DFT results

formula; symmetry; case; functional; remark; result
AsCaCu; P63/mmc; at 300 K; r2SCAN; -; "lattice thermal conductivity along the a axis within a single 100 nm grain 4.7 W/(m K); single-grain lattice thermal conductivity κl (b axis, 100 nm grain) 4.7 W/(m K); κL along c in a single 100 nm grain 2.3 W/(m K)"
AgInSeS; Cc; -; r2SCAN with spin–orbit coupling; The undoped crystal's own electrons and holes change the coefficient by 10 μV/K or more up to 10¹⁹ per cm³ at 900 K, and the second set's often at heavier doping and lower temperature too. Those values, of which some even have their sign reversed, hang on the gap, and on giving electrons and holes the same relaxation time. r2SCAN usually makes a gap too narrow. HSE06 gives these bands a gap of 1.22 eV; "ratio of electrical conductivity to relaxation time at 600 K without doping 0.0071 ×10¹⁸ per Ω m s; ratio of electrical conductivity to relaxation time at 900 K without doping 0.12 ×10¹⁸ per Ω m s"